Within LDA+U, an As substitutional on O (site 1 of 3) in BaTiV₂O₈ (C2/m, monoclinic) (substitution level 1/32) is found to have a net spin magnetization integrated over the cell of 0.998 Bohr magnetons and a highest spin magnetic moment among all atomic sites of 0.265 Bohr magnetons.